Simulation summary

formula; symmetry; system; functional; result
PbSiC2; R3m; (11-20) surface, 5.1 Å film; PBEsol; "mean nearest-neighbour distance 1.861 Å; film thickness (nucleus to nucleus) 3.979 Å; smallest interatomic separation 1.473 Å"
SrGa₂Al₂; Imm2, orthorhombic; (010) slab, film thickness 6.7 Å; PBEsol; "mean nearest-neighbour distance 2.762 Å; film thickness (nucleus to nucleus) 4.748 Å; smallest interatomic separation 2.600 Å"
Sb2Se3; Pnma; sheet, 4 layers; PBE+D3(BJ); "mean nearest-neighbour distance 2.685 Å; thickness excluding van der Waals radii 22.89 Å; mean layer spacing 5.890 Å"
Ta₂NbC₃; Immm, orthorhombic; (010) slab, film thickness 6.7 Å; PBE; "mean nearest-neighbour distance 2.164 Å; film thickness (nucleus to nucleus) 4.678 Å; smallest interatomic separation 2.086 Å"
ZnAl₂S₄; R3m, rhombohedral; free-standing 2D crystal, 2-layer-thick film; PBE+D3(BJ); "mean nearest-neighbour distance 2.280 Å; thickness excluding van der Waals radii 20.81 Å; mean layer spacing 11.79 Å"
ordered Hf₀.₅Zr₀.₅NiSn; R3m, rhombohedral; (11-20) slab, film thickness 8.5 Å; LDA; "mean nearest-neighbour distance 2.509 Å; film thickness (nucleus to nucleus) 6.670 Å; smallest interatomic separation 2.450 Å"
ω-Ti; -; (10-10) slab, film thickness 6.6 Å; PBE; "mean nearest-neighbour distance 2.592 Å; film thickness (nucleus to nucleus) 4.894 Å; smallest interatomic separation 2.533 Å"
hcp Os; -; (10-10) slab, film thickness 11.8 Å; PBEsol; "mean nearest-neighbour distance 2.645 Å; film thickness (nucleus to nucleus) 10.01 Å; smallest interatomic separation 2.624 Å"
Ti₂GaSi; -; (010) slab, ca. 10 Å thick, in the ordered crystal's own setting, outermost Ga sites occupied by Ge; PBE; "mean nearest-neighbour distance 2.534 Å; thickness excluding van der Waals radii 9.641 Å; nearest-neighbour distance from a substitution site to the rest of the slab 2.501 Å"
BiSbS₂I₂; Pmc2₁, orthorhombic; free-standing 2D crystal, 2-layer-thick film; PBE+D3(BJ); "mean nearest-neighbour distance 2.760 Å; thickness excluding van der Waals radii 21.59 Å; mean layer spacing 10.10 Å"
WMoGeSi3; Amm2; (010) surface, 4.6 Å film; PBE; "mean nearest-neighbour distance 2.550 Å; film thickness (nucleus to nucleus) 2.942 Å; smallest interatomic separation 2.515 Å"
anti-CdCl2-type Y₂C; -; (11-20) slab, film thickness 8.9 Å; r²SCAN; "mean nearest-neighbour distance 2.341 Å; film thickness (nucleus to nucleus) 7.201 Å; smallest interatomic separation 2.286 Å"
AuGa; Pnma, orthorhombic; (001) slab, film thickness 6.5 Å; PBE; "mean nearest-neighbour distance 2.632 Å; film thickness (nucleus to nucleus) 5.148 Å; smallest interatomic separation 2.627 Å"
Ga₂AuBi₃; P6/mmm, hexagonal; (11-20) slab, film thickness 8.2 Å; PBEsol; "mean nearest-neighbour distance 2.867 Å; film thickness (nucleus to nucleus) 5.544 Å; smallest interatomic separation 2.756 Å"
TiSi₂; -; (001) slab, about 7 Å thick, with aluminum in place of the outermost silicon; PBE; "mean nearest-neighbour distance 2.550 Å; thickness excluding van der Waals radii 5.950 Å; nearest-neighbour distance from a substitution site to the rest of the slab 2.564 Å"
GeO; P4/nmm, tetragonal; free-standing 2D crystal, 5-layer-thick film; r2SCAN+rVV10; "mean nearest-neighbour distance 2.055 Å; thickness excluding van der Waals radii 19.33 Å; mean layer spacing 4.310 Å"
HfTeS₂; P2₁/m, monoclinic; free-standing 2D crystal, 1-layer-thick film; PBE+D3(BJ); "mean nearest-neighbour distance 2.577 Å; thickness excluding van der Waals radii 6.630 Å"
α-LaC₂; -; (110) slab, film thickness 14.0 Å; PBE; "mean nearest-neighbour distance 1.745 Å; film thickness (nucleus to nucleus) 11.25 Å; smallest interatomic separation 1.290 Å"
ordered Sn₀.₅Ge₀.₅S₀.₅Te₀.₅; R3m, rhombohedral; (11-20) slab, film thickness 6.2 Å; PBEsol; "mean nearest-neighbour distance 2.565 Å; film thickness (nucleus to nucleus) 4.253 Å; smallest interatomic separation 2.443 Å"
W₂Co₂BP; Pmn2₁, orthorhombic; (010) slab, film thickness 17.5 Å; PBEsol; "mean nearest-neighbour distance 2.216 Å; film thickness (nucleus to nucleus) 17.27 Å; smallest interatomic separation 2.035 Å"
PbSn2O3; Pmmn; sheet, 1 layer; rev-vdW-DF2; "mean nearest-neighbour distance 2.224 Å; thickness excluding van der Waals radii 2.532 Å; unit cell dimension a 4.069 Å; lattice parameter b 10.97 Å"
ordered Zr₀.₅Ti₀.₅Si; Pmc2₁, orthorhombic; (010) slab, film thickness 15.4 Å; PBEsol; "mean nearest-neighbour distance 2.512 Å; film thickness (nucleus to nucleus) 14.37 Å; smallest interatomic separation 2.372 Å"
Ir₂P; -; (111) slab, about 10 Å thick, with cobalt in place of the outermost iridium; PBE; "mean nearest-neighbour distance 2.369 Å; thickness excluding van der Waals radii 7.376 Å; nearest-neighbour distance from a substitution site to the rest of the slab 2.335 Å"
GaSb; -; (110) slab, about 11 Å thick, with phosphorus in place of the outermost antimony; PBE; "mean nearest-neighbour distance 2.533 Å; thickness excluding van der Waals radii 8.523 Å; nearest-neighbour distance from a substitution site to the rest of the slab 2.384 Å"
Ru₂Al₃; -; (001) slab, about 7 Å thick, with cobalt in place of the outermost aluminum; PBEsol; "mean nearest-neighbour distance 2.507 Å; thickness excluding van der Waals radii 5.279 Å; nearest-neighbour distance from a substitution site to the rest of the slab 2.481 Å"
Zr₃S₄Se₂; C2/m, monoclinic; free-standing 2D crystal, 2-layer-thick film; PBE+D3(BJ); "mean nearest-neighbour distance 2.578 Å; thickness excluding van der Waals radii 9.180 Å; mean layer spacing 5.884 Å"
HgSe; -; (110) slab, about 9 Å thick, with sulfur in place of the outermost selenium; PBEsol; "mean nearest-neighbour distance 2.525 Å; thickness excluding van der Waals radii 6.579 Å; nearest-neighbour distance from a substitution site to the rest of the slab 2.491 Å"
Ta2NbGe6; C222; (001) surface, 20.3 Å film; PBEsol; "mean nearest-neighbour distance 2.624 Å; film thickness (nucleus to nucleus) 18.39 Å; smallest interatomic separation 2.552 Å"
NiCuAl; Imm2, orthorhombic; (010) slab, film thickness 8.3 Å; PBE; "mean nearest-neighbour distance 2.462 Å; film thickness (nucleus to nucleus) 6.729 Å; smallest interatomic separation 2.433 Å"
Na₄IrO₄; I4/m, tetragonal; (001) slab, film thickness 7.0 Å; PBEsol; "mean nearest-neighbour distance 2.077 Å; film thickness (nucleus to nucleus) 4.742 Å; smallest interatomic separation 1.914 Å"
ordered PbZr₀.₅Ti₀.₅O₃; Amm2, orthorhombic; (010) slab, film thickness 12.0 Å; PBE; "mean nearest-neighbour distance 2.028 Å; film thickness (nucleus to nucleus) 11.58 Å; smallest interatomic separation 1.730 Å"
Cu3Au-type MnNi₃; -; (111) slab, film thickness 6.1 Å; PBEsol; "mean nearest-neighbour distance 2.455 Å; film thickness (nucleus to nucleus) 4.138 Å; smallest interatomic separation 2.449 Å"